First-principles data

DFT-LDA predicts that ordered InAs0.6Sb0.4 [#119] has a volume of 30 Å³ per atom. r2SCAN meta-GGA predicts that NiCu2In4 [#166] ((0001) in-plane biaxial strain of +2%) has a strain normal to the (0001) plane of -2.246 %. PBEsol+DMFT gives ordered TiSi0.5Ge0.5 [#47] a largest lasting moment of a d shell in the paramagnet of 0.126 μB, a largest instantaneous moment of a d shell of 1.612 μB and a mass enhancement of the quasiparticles of 1.155. SevenNet-l3i5 (machine-learned potential) predicts that Pt4BP [#123] (remark: without LO-TO splitting) has a highest zone-center phonon frequency of 321 cm⁻¹. r2SCAN meta-GGA gives Zn3Ge5 [#166] a formation energy of 0.3 eV per atom. r2SCAN meta-GGA gives Ru2Ga3 [#139] a density of 9.912 g/cm³, a mean distance to the nearest neighbour of 2.576 Å, a lattice constant a of 3.112 Å, a lattice constant c of 14.23 Å and a mean distance from the Ga site to its 14 nearest neighbours of 2.793 Å. DFT (PBEsol) gives CsK2I3 [#164] a density of 3.490 g/cm³, a mean distance to the nearest neighbour of 3.569 Å and a mean distance from Cs to its 6 nearest neighbours of 3.772 Å. r2SCAN meta-GGA predicts that Cd3HgZn2Se6 [#1] has a mean electron effective mass of 0.08 electron masses. HSE06 hybrid DFT predicts that BeAg2SnTe4 [#121] (remark: doubtful) has a theoretical band gap of 0.4 eV. QSGW gives alpha-SnS [Pnma] a theoretical smallest direct gap of 1.807 eV. In the lab, it shows a smallest direct gap of 1.3 eV (orthorhombic, bulk). r2SCAN meta-GGA gives RuPdCuGa [#47] a formation energy of -0.2 eV per atom. DFT (PBEsol) predicts that In3BAsSb3 [#160] has a density of states within about 0.2 eV of the Fermi level of 0.107 states/eV per atom, a shear modulus (Hill average) of 23.48 GPa, a Young's modulus (Hill average) of 61.21 GPa, an elastic constant C11 of 78.44 GPa, an elastic constant C12 of 35.88 GPa and an elastic constant C13 of 32.73 GPa. DFT (PBEsol) gives HfNb3CN3 [#156] a formation energy of -1.3 eV per atom. DFT (PBEsol) gives VNi [#10] a theoretical band gap of 0.0 eV. OFR2 gives OsRuP4 [#10] a volume of 15 Å³ per atom. DFT-LDA predicts that Zn3Si [P63/mmc] has a volume of 14 Å³ per atom. DFT (PBEsol) gives RbSnAlF6 [#1] (remark: doubtful) a hole mass (harmonic mean over directions) of 2.117 m_e. HSE06 hybrid DFT predicts that ordered Fr2Se0.5S2.5 [#8] has a theoretical band gap of 2.3 eV. DFT (PBEsol) gives Pb3Sn2S3Se2 [#160] (pressure: 2 GPa) a lowest optical phonon at the zone centre (negative if imaginary) of 37.78 cm⁻¹. PBEsol+DMFT gives MnS2 [#205] a theoretical band gap of 0.0 eV. HSE06 hybrid DFT gives Cd2Sn2S3Se [#160] a theoretical smallest direct gap of 0.679 eV. r2SCAN meta-GGA gives TaPt5 [#12] ((001) in-plane biaxial strain of +3%) (remark: without LO-TO splitting) a highest zone-center phonon frequency of 178 cm⁻¹. SCAN gives Cs2AgBiCl6 double perovskite [#225] a theoretical band gap of 1.9 eV. Experiment gives it a band gap of 2.77 eV (double perovskite). r2SCAN meta-GGA gives ordered AlP0.6Sb0.4 [#160] ((10-10) in-plane biaxial strain of -1.5%) a lattice constant a of 4.080 Å, a lattice constant c of 49.30 Å, a density of 3.347 g/cm³, a mean distance to the nearest neighbour of 2.423 Å, a shortest distance from P to its first shell of neighbours of 2.350 Å and a longest distance from P to its first shell of neighbours of 2.454 Å. r2SCAN-L gives Cd2LaZn3 [#191] a formation energy of -0.2 eV per atom. PET-OMAD-S (machine-learned potential) gives ordered Mg0.75Hg0.25Se [#215] a volume of 27 Å³ per atom. HSE06 hybrid DFT predicts that ScAlSi [#109] has a density of states within about 0.2 eV of the Fermi level of 0.140 states/eV per atom. PET-OMat-S (machine-learned potential) predicts that La3FeSb [#99] has a lowest optical phonon at the zone centre (negative if imaginary) of 49.88 cm⁻¹. PET-OMat-S (machine-learned potential) predicts that Sn4PbS2Se3 [Imm2] has a formation energy of -0.5 eV per atom. r2SCAN meta-GGA gives PdAl [#166] an elastic Debye temperature of 363.1 K. r2SCAN meta-GGA predicts that Rb3AgO2 [#72] has a density of 4.587 g/cm³, a mean distance to the nearest neighbour of 2.435 Å, a lattice constant a of 6.370 Å, a lattice constant b of 12.43 Å, a lattice constant c of 7.246 Å and a mean distance from the Rb site to its 4 nearest neighbours of 2.911 Å. N12 gives ordered InP0.8Sb0.2 [#119] a formation energy of -0.1 eV per atom.